Task: estimate the r²SCAN result for Sn6SiO8 (space group F-43m, no. 216).
Answer: magnetization M 0.00 Bohr magnetons per atom

Task: estimate the r2SCAN+rVV10 result for TlPt3As (space group P4/nmm, no. 129).
Answer: magnetization M 0.00 Bohr magnetons per atom

Task: estimate the r2SCAN+rVV10 result for plumbous oxide (PbO) (space group Pmn21, no. 31).
Answer: magnetization M 0.00 Bohr magnetons per atom

Task: estimate the r²SCAN result for Pd13Ge2 (space group C2/m, no. 12).
Answer: magnetization M 0.00 Bohr magnetons per atom